Calculated properties

Crystal; Symmetry; System; Method; Remark; Result
alpha-quartz silicon(IV) oxide; P3221, no. 154; oxygen divacancy, net spin moment: 0 μB for charge 0, 1 μB for charge -1, metastable defect configuration for charge 0; r2SCAN; "from an extrapolated curve; such values missed their lab check"; "relaxation energy (charge -1, from the geometry of charge 0) 1.34 eV; Huang Rhys factor (charge -1, from the geometry of charge 0) 41"
2H-aluminium nitride; -; Sr substitutional on Al, overall spin moment 2 μB when the defect charge is +1, 1 μB when it is 0; r2SCAN; such values missed their lab check; "relaxation energy (charge +1, from the geometry of charge 0) 0.42 eV; Huang Rhys factor (charge +1, from the geometry of charge 0) 9.2; effective phonon energy (charge +1, along the +1/0 configuration coordinate) 29 meV; relaxation energy (charge 0, from the geometry of charge +1) 0.45 eV; Huang Rhys factor (charge 0, from the geometry of charge +1) 9.7; effective phonon energy (charge 0, along the +1/0 configuration coordinate) 32 meV"
cubic Y2O3; Ia-3; interstitial O, net spin 0 μB at charge +2 and 1 μB at charge +1; HISS; "from an extrapolated curve; such values missed their lab check"; relaxation energy (charge +2, from the geometry of charge +1) 2.63 eV
wurtzite zinc monoxide; P63mc, no. 186; Pb substitutional on Zn, overall spin moment 0 μB when the defect charge is +2, 1 μB when it is +1; DD-r2SCAN; such values missed their lab check; "relaxation energy (charge +2, from the geometry of charge +1) 0.96 eV; Huang Rhys factor (charge +2, from the geometry of charge +1) 19; effective phonon energy (charge +2, along the +2/+1 configuration coordinate) 48 meV; relaxation energy (charge +1, from the geometry of charge +2) 0.91 eV; Huang Rhys factor (charge +1, from the geometry of charge +2) 20; effective phonon energy (charge +1, along the +2/+1 configuration coordinate) 42 meV"
monoclinic gallium sesquioxide; -; Ca substitutional on Ga next to a vacant O site, 3 Ga around the O site (mean 1.91 Å) and 6 O around the Ga site (mean 2.00 Å), M = 1 μ_B for charge 0, 0 μ_B for charge -1, charge -1 in its metastable form; HSE06; "one charge is never the lowest (negative U); such values missed their lab check"; "relaxation energy (charge 0, from the geometry of charge -1) 1.43 eV; Huang Rhys factor (charge 0, from the geometry of charge -1) 55; effective phonon energy (charge 0, along the 0/-1 configuration coordinate) 22 meV; relaxation energy (charge -1, from the geometry of charge 0) 1.18 eV; Huang Rhys factor (charge -1, from the geometry of charge 0) 44; effective phonon energy (charge -1, along the 0/-1 configuration coordinate) 22 meV"
zinc-blende ZnS; -; Ti substitutional on Zn, overall spin moment 0 μB when the defect charge is +2, 1 μB when it is +1; r2SCAN; such values missed their lab check; "relaxation energy (charge +2, from the geometry of charge +1) 0.38 eV; Huang Rhys factor (charge +2, from the geometry of charge +1) 13; effective phonon energy (charge +2, along the +2/+1 configuration coordinate) 28 meV; relaxation energy (charge +1, from the geometry of charge +2) 0.41 eV; Huang Rhys factor (charge +1, from the geometry of charge +2) 13; effective phonon energy (charge +1, along the +2/+1 configuration coordinate) 29 meV"
magnesium monoxide; Fm-3m, no. 225; vacant O site, overall spin moment 1 μB when the defect charge is +1, 0 μB when it is 0; HSE06; such values missed their lab check; "relaxation energy (charge +1, from the geometry of charge 0) 1.22 eV; Huang Rhys factor (charge +1, from the geometry of charge 0) 18; effective phonon energy (charge +1, along the +1/0 configuration coordinate) 62 meV; relaxation energy (charge 0, from the geometry of charge +1) 1.20 eV; Huang Rhys factor (charge 0, from the geometry of charge +1) 17; effective phonon energy (charge 0, along the +1/0 configuration coordinate) 63 meV"
c-diindium trioxide; -; Ga substitutional on In next to a vacant In site, first In site 6-coordinate by O, mean 2.19 Å, second In site 6-coordinate by O, mean 2.19 Å, spin-only moments 0 μB (charge -1) and 1 μB (charge -2), charge -1 in a higher-lying local minimum; DD-r2SCAN; "a lower electronic state was found; one charge is never the lowest (negative U); such values missed their lab check"; relaxation energy (charge -1, from the geometry of charge -2) 2.91 eV
calcium difluoride; Fm-3m, no. 225; Na substitutional on Ca, overall spin moment 1 μB when the defect charge is 0, 0 μB when it is -1; HSE06; "from an extrapolated curve; such values missed their lab check"; "relaxation energy (charge 0, from the geometry of charge -1) 2.42 eV; Huang Rhys factor (charge 0, from the geometry of charge -1) 54"
InGaZnO4; P2/m; Al on Zn's site next to interstitial O, with its cations ordered, net spin 0 μB at charge +1 and 1 μB at charge 0, in a metastable form at charge +1; HSE06; "a lower electronic state was found; one charge is never the lowest (negative U); such values missed their lab check"; relaxation energy (charge +1, from the geometry of charge 0) 2.65 eV
rutile (titanium(IV) oxide); -; vacant Ti site, overall spin moment 1 μB when the defect charge is -3, 0 μB when it is -4; DD-r2SCAN; "one charge is never the lowest (negative U); depends on the cell's size; from an extrapolated curve; such values missed their lab check"; "relaxation energy (charge -3, from the geometry of charge -4) 1.35 eV; Huang Rhys factor (charge -3, from the geometry of charge -4) 34"
elemental silicon-I; -; Sn substitutional next to a Te substitutional, overall spin moment 0 μB when the defect charge is +2, 1 μB when it is +1; r2SCAN; "depends on the cell's size; such values missed their lab check"; "relaxation energy (charge +2, from the geometry of charge +1) 0.03 eV; Huang Rhys factor (charge +2, from the geometry of charge +1) 1.4; effective phonon energy (charge +2, along the +2/+1 configuration coordinate) 21 meV; relaxation energy (charge +1, from the geometry of charge +2) 0.03 eV; Huang Rhys factor (charge +1, from the geometry of charge +2) 1.3; effective phonon energy (charge +1, along the +2/+1 configuration coordinate) 19 meV"
beta-Si3N4; P63/m; C on Si's site next to a vacancy of N, on the N site with 3 Si neighbours at a mean 1.74 Å, net spin 0 μB at charge -1 and 1 μB at charge -2, in a metastable form at charge -1; HSE06; such values missed their lab check; "relaxation energy (charge -1, from the geometry of charge -2) 0.86 eV; Huang Rhys factor (charge -1, from the geometry of charge -2) 10; effective phonon energy (charge -1, along the -1/-2 configuration coordinate) 74 meV; relaxation energy (charge -2, from the geometry of charge -1) 0.86 eV; Huang Rhys factor (charge -2, from the geometry of charge -1) 10; effective phonon energy (charge -2, along the -1/-2 configuration coordinate) 75 meV"
wurtzite gallium mononitride; -; Fe substitutional on Ga next to a vacant N site, overall spin moment 4 μB when the defect charge is 0, 3 μB when it is -1; HISS; such values missed their lab check; "relaxation energy (charge 0, from the geometry of charge -1) 1.05 eV; Huang Rhys factor (charge 0, from the geometry of charge -1) 50; effective phonon energy (charge 0, along the 0/-1 configuration coordinate) 19 meV; relaxation energy (charge -1, from the geometry of charge 0) 1.02 eV; Huang Rhys factor (charge -1, from the geometry of charge 0) 35; effective phonon energy (charge -1, along the 0/-1 configuration coordinate) 26 meV"
disilicon dinitride oxide; Cmc21, no. 36; Sb substitutional on Si, net spin moment: 1 μB for charge -2, 0 μB for charge -3, metastable defect configuration for charge -3; r2SCAN; "one charge is never the lowest (negative U); the same atoms are lower as another defect; such values missed their lab check"; "relaxation energy (charge -2, from the geometry of charge -3) 1.22 eV; Huang Rhys factor (charge -2, from the geometry of charge -3) 30; effective phonon energy (charge -2, along the -2/-3 configuration coordinate) 34 meV; relaxation energy (charge -3, from the geometry of charge -2) 1.29 eV; Huang Rhys factor (charge -3, from the geometry of charge -2) 34; effective phonon energy (charge -3, along the -2/-3 configuration coordinate) 33 meV"
sapphire (aluminum(III) oxide); -; Ta substitutional on Al, net spin moment: 1 μB for charge -3, 0 μB for charge -4, metastable defect configuration for charge -3; DD-r2SCAN; "one charge is never the lowest (negative U); an unsure charge correction; such values missed their lab check"; "relaxation energy (charge -3, from the geometry of charge -4) 1.22 eV; Huang Rhys factor (charge -3, from the geometry of charge -4) 22; effective phonon energy (charge -3, along the -3/-4 configuration coordinate) 45 meV; relaxation energy (charge -4, from the geometry of charge -3) 1.23 eV; Huang Rhys factor (charge -4, from the geometry of charge -3) 22; effective phonon energy (charge -4, along the -3/-4 configuration coordinate) 45 meV"
zinc-blende SiGe; F-43m; vacancy of Ge next to interstitial H, an ordered alloy, net spin 1 μB at charge 0 and 0 μB at charge -1; HSE06; "the same atoms are lower as another defect; the spin is unsure; from an extrapolated curve; such values missed their lab check"; "relaxation energy (charge 0, from the geometry of charge -1) 0.26 eV; Huang Rhys factor (charge 0, from the geometry of charge -1) 20"
zinc-blende ZnTe; -; vacant Zn site, overall spin moment 0 μB when the defect charge is 0, 1 μB when it is -1; DD-r2SCAN; "the spin is unsure; such values missed their lab check"; relaxation energy (charge -1, from the geometry of charge 0) 1.59 eV
diamond-cubic germanium; Fd-3m, no. 227; C substitutional next to a C substitutional, overall spin moment 1 μB when the defect charge is -1, 0 μB when it is -2; r2SCAN; "the spin is unsure; the pair isn't bound at some charges; one charge would lose its carrier to a band; such values missed their lab check"; "relaxation energy (charge -1, from the geometry of charge -2) 0.08 eV; Huang Rhys factor (charge -1, from the geometry of charge -2) 3.9; effective phonon energy (charge -1, along the -1/-2 configuration coordinate) 21 meV; relaxation energy (charge -2, from the geometry of charge -1) 0.09 eV; Huang Rhys factor (charge -2, from the geometry of charge -1) 4.1; effective phonon energy (charge -2, along the -1/-2 configuration coordinate) 22 meV"
baddeleyite (zirconium(IV) oxide); -; C interstitial, net spin moment: 1 μB for charge -3, 0 μB for charge -4, metastable defect configuration for charge -3; HISS; "one charge is never the lowest (negative U); the same atoms are lower as another defect; such values missed their lab check"; "relaxation energy (charge -3, from the geometry of charge -4) 1.39 eV; Huang Rhys factor (charge -3, from the geometry of charge -4) 55; effective phonon energy (charge -3, along the -3/-4 configuration coordinate) 21 meV; relaxation energy (charge -4, from the geometry of charge -3) 1.43 eV; Huang Rhys factor (charge -4, from the geometry of charge -3) 52; effective phonon energy (charge -4, along the -3/-4 configuration coordinate) 24 meV"
rutile GeO2; P42/mnm; Mo on Ge's site, net spin 2 μB at charge 0 and 3 μB at charge -1; r2SCAN; "one charge would lose its carrier to a band; such values missed their lab check"; "relaxation energy (charge 0, from the geometry of charge -1) 0.81 eV; Huang Rhys factor (charge 0, from the geometry of charge -1) 9.8; effective phonon energy (charge 0, along the 0/-1 configuration coordinate) 78 meV; effective phonon energy (charge -1, along the 0/-1 configuration coordinate) 77 meV; emission width at 0 K (hole capture at charge -1) 0.61 eV"
ordered Hf0.5Zr0.5O2; Pc, no. 7; La substitutional on Zr, overall spin moment 2 μB when the defect charge is +1, 1 μB when it is 0; DD-r2SCAN; "the same atoms are lower as another defect; from an extrapolated curve; such values missed their lab check"; "relaxation energy (charge +1, from the geometry of charge 0) 1.14 eV; Huang Rhys factor (charge +1, from the geometry of charge 0) 32"
diamond (carbon); -; Sn-vacancy complex, overall spin moment 2 μB when the defect charge is 0, 1 μB when it is -1; DD-r2SCAN; such values missed their lab check; "relaxation energy (charge 0, from the geometry of charge -1) 0.04 eV; Huang Rhys factor (charge 0, from the geometry of charge -1) 0.42; effective phonon energy (charge 0, along the 0/-1 configuration coordinate) 103 meV; relaxation energy (charge -1, from the geometry of charge 0) 0.04 eV; Huang Rhys factor (charge -1, from the geometry of charge 0) 0.42; effective phonon energy (charge -1, along the 0/-1 configuration coordinate) 104 meV"
CuAu-I ordered In0.5Ga0.5As; P-4m2, no. 115; Cr substitutional on Ga, overall spin moment 3 μB when the defect charge is 0, 4 μB when it is -1; r2SCAN; "one charge would lose its carrier to a band; such values missed their lab check"; "relaxation energy (charge 0, from the geometry of charge -1) 0.13 eV; Huang Rhys factor (charge 0, from the geometry of charge -1) 11; effective phonon energy (charge 0, along the 0/-1 configuration coordinate) 11 meV; relaxation energy (charge -1, from the geometry of charge 0) 0.13 eV; Huang Rhys factor (charge -1, from the geometry of charge 0) 11; effective phonon energy (charge -1, along the 0/-1 configuration coordinate) 11 meV"